Calculated properties

DFT (PBEsol) run on Ru₃NiSi₈ (space group No. 47), in the Co₃NiSi₈ lattice finished: mean nearest-neighbour distance = 2.265 Å, average Ru-site bond length (8 nearest neighbors) = 2.337 Å